TASK predicts that an As dangling bond (backed by two Ga) with added SH near the interface of Al2O3 on As-terminated GaAs(001) (0.7 Å into the GaAs from interface 1, the upper As-terminated (001) face of GaAs against Al2O3) (remark: one site in one model; shallow levels aren't counted; a lower structure may be missing; the passivant doesn't stay bonded at the defect; the defect moves or rebonds away from this site) has a thermodynamically stable charge state for all Fermi levels in the GaAs gap of 0.00 e.